Calculated properties

Formula; System; Theory; Remark; Result
the reaction Rh(C2H4)2(Cp)* → Rh(C2H4)2* + (Cp)* on Rh(211) precovered with 7.3 CO per nm²; 1.78 nm² cell; optB88-vdW//rev-vdW-DF2; "the same calculation in rev-vdW-DF2 missed its lab check on clean surfaces' barriers; an adsorbate's ring lies on the surface, and has nearly left its metal; an adsorbed state may be short-lived; only an estimate, as no saddle converged; the top lies below the separated reactants or products"; activation energy (Ea) relative to the adsorbed reactant state -0.02 eV
reaction Ir(hfac)(CO)2* → Ir(hfac)(CO)* + CO* on Ir(211) precovered with 5.5 CH3 per nm²; 1.82 nm² cell, hfac: hexafluoroacetylacetonate; rev-vdW-DF2; "this method missed its lab check on clean surfaces' barriers; the saddle has no imaginary mode on a rigid slab"; "activation energy (Ea) relative to the adsorbed reactant state 0.00 eV; transition-state energy relative to the gas-phase reactant -2.65 eV; change in apparent activation energy relative to the clean surface, both measured from the gas phase 1.53 eV"
elementary step *CH3OH → *CH2OH + *H on Ru(0001) in the presence of 1.9 adsorbed MeCp per nm²; 1.59 nm² cell; RPBE//rev-vdW-DF2; -; "activation energy (Ea) relative to the adsorbed reactant state 0.88 eV; reverse barrier referenced to the products adsorbed separately 0.81 eV"